With HSE06 hybrid DFT, we obtain for ordered Nb3In0.5Ga0.5 (Pm-3) a computed band gap of 0.0 eV.
With SCAN+rVV10, we obtain for Zn2In2PNO2 (Pm) a density of states within about 0.4 eV of the Fermi level of 0.065 states/eV per atom.
Calculations on CsKNa2Se2 (P4mm) with vdW-DF3-opt2 yield a hole mass (harmonic mean over directions) of 1.124 m_e.
With BEEF-vdW, we obtain for a neutral Rh antisite on the Ni site (site 3 of 3) in Fe4RhNi3 (Pmma) (32-atom supercell, elemental reference states) (remark: doubtful: it includes the strain energy of another functional's geometry) a defect formation energy of 0.3 eV.
Calculations on Sc2MoO6 (P42/mnm) with r2SCAN+D3(BJ)-ATM yield a hole mass (harmonic mean over directions) of 2.192 m_e.
With GGA-PBEsol, we obtain for a P-on-O substitution in K2H6PbO6 (R-3) (1 in every 24 substituted) a computed widest gap near the Fermi level of 0.890 eV and a computed gap between filled and empty levels of 0.890 eV.
Calculations on an In-on-Al substitution (5-fold site) in LaAl3Si (I4mm) (1 in every 15 substituted) with r2SCAN meta-GGA yield a density of states within about 0.4 eV of the Fermi level of 0.420 states/eV per atom.
With r2SCAN meta-GGA, we obtain for a Zr-on-Hf substitution in ScHfCoZn (P4mm) (Zr doping level: 25%) (remark: doubtful) a net spin moment of the cell of 2.229 μB and a largest spin moment on one atom of 1.442 μB.
Calculations on Sr2Zr3O8 (110) (C2/m) (film thickness 11.2 Å) with GGA-PBEsol yield an electron affinity of 1.8 eV.
With GGA-PBEsol, we obtain for a neutral missing Si atom (site 2 of 4) in SnSi4C (Imm2) (30-atom supercell, elemental reference states) a defect formation energy of -0.4 eV.
Calculations on a neutral missing Ru atom (next to 6 Ru, 6 Ti and 2 Zn) in Ti5Ru6Zn (Immm) (24 atoms/cell) with r2SCAN meta-GGA yield a mean outward shift of the defect site's first shell of neighbours of -0.025 Å and a largest shift of a host atom of 0.089 Å.
With r2SCAN meta-GGA, we obtain for Sr4Zn (001) (I4/m) (film thickness 8.0 Å) a density of states within about 0.2 eV of the Fermi level of 1.308 states/eV per atom.
With GGA-PBEsol, we obtain for the (001) surface of BaNCOI (Pnma) (5.9 Å film) an ionization potential of 6.3 eV.
With PBEsol+U, we obtain for GdAuCu4 (F-43m) a density of states within about 0.4 eV of the Fermi level of 0.457 states/eV per atom, a spin polarisation near the Fermi level of -3.62 % and a largest spin moment on one atom of 6.914 μB.
With HSE06 hybrid DFT, we obtain for the (010) surface of Ti4CuSi4 (C2/m) (3.6 Å film) a density of states within about 0.2 eV of the Fermi level of 0.684 states/eV per atom.
Calculations on a neutral missing Pd atom (site 4 of 7) in Pd14CuBi (Amm2) (32 atoms/cell) with r2SCAN meta-GGA yield a density of states within about 0.4 eV of the Fermi level of 1.252 states/eV per atom.
With GAM, we obtain for a Re-on-Ta substitution in rhombohedral double perovskite Ba2BiTaO6 (1 in every 4 substituted) a net spin moment of the cell of 1.998 μB and a largest spin moment on one atom of 1.459 μB.
With BLYP, we obtain for Nb2AuC (11-20) (R3m) (film thickness 4.7 Å) a work function of 3.5 eV.
Calculations on Hf3TiAu4 (Fmm2) with HSE06 hybrid DFT yield a net moment of 0.3 μB per atom.
With HSE06 hybrid DFT, we obtain for Hf15Te10Br2 (Cm) (middle dopant pair) (remark: doubtful: it includes the strain energy of another functional's geometry) an interaction energy of the pair (negative for attraction) of 0.007 eV.
With GGA-PBEsol, we obtain for the (001) surface of SrMoO4 (P21/c) (7.0 Å film) an electron affinity of 3.4 eV.
Calculations on TaCrAlC (11-20) (P-6m2) (film thickness 7.4 Å) with HSE06 hybrid DFT yield a density of states within about 0.2 eV of the Fermi level of 0.254 states/eV per atom, a spin polarisation near the Fermi level of 8.29 % and a largest spin moment on one atom of 2.949 μB.
Calculations on a Mn-on-Cr substitution in CrTaC2 (R-3m) (Mn doping level: 25%) with GGA-PBEsol yield a lattice constant a of 3.072 Å, a lattice constant c of 14.25 Å, a mean distance from the doped site to its 6 nearest neighbours of 2.083 Å and a change in volume per atom of -0.476 %.
With MACE-MPA-0 (machine-learned potential), we obtain for Co3PdNi3 (I4mm) a bulk modulus of 203 GPa.
Calculations on IrRh2Ni2Al5 (110) (P4/mmm) (film thickness 4.2 Å) with GGA-PBEsol yield a density of states within about 0.2 eV of the Fermi level of 0.535 states/eV per atom.
With GGA-PBEsol, we obtain for an I-on-Te substitution in GaSiTe4 (I-4) (1 in every 20 substituted) a substitution energy of -0.5 eV.
Calculations on a neutral missing Mn atom in Mn2SCl2 (C2/m) (30 atoms/cell) with HSE06 hybrid DFT yield a computed widest gap near the Fermi level of 1.786 eV, a computed gap between filled and empty levels of 0.978 eV, a net spin moment of the cell of 3 μB and a largest spin moment on one atom of 4.513 μB.
Calculations on a Ga-on-In substitution in CaInB2O6 (R-3) (1 in every 4 substituted) with r2SCAN meta-GGA yield a substitution energy of -0.1 eV.
With r2SCAN+SOC, we obtain for Pd8Cu (110) (I4/mmm) (film thickness 17.3 Å) a density of states within about 0.2 eV of the Fermi level of 1.498 states/eV per atom.
With r2SCAN meta-GGA, we obtain for a Ru-on-W substitution in WC-type tungsten mononitride (1 in every 18 substituted) a density of states within about 0.4 eV of the Fermi level of 0.436 states/eV per atom.
With MACE-MPA-0 (machine-learned potential), we obtain for an As-on-Ge substitution (site 2 of 4) in Sc2Nb3Ge3 (Amm2) (1 in every 12 substituted) a substitution energy of -0.2 eV.
Calculations on Au12Ag3Al (P4/mmm) with r2SCAN meta-GGA yield a lattice constant a of 4.136 Å and a lattice constant c of 16.15 Å.